LDA gives orthorhombic CdHgZn4S2Te4 in C222 (remark: doubtful: the gap is so narrow that the bands may be inverted) an electron effective mass of 0.04 m_0.
mBEEF gives tetragonal Na3CuCl4 in I-42m an electron effective mass of 0.46 m_0.
TASK gives hexagonal SrAl2P2 in P6_3/mmc an electron effective mass of 0.41 m_0.
PBEsol predicts that triclinic La2Au2S5O in P1 has an electron effective mass of 0.52 m_0.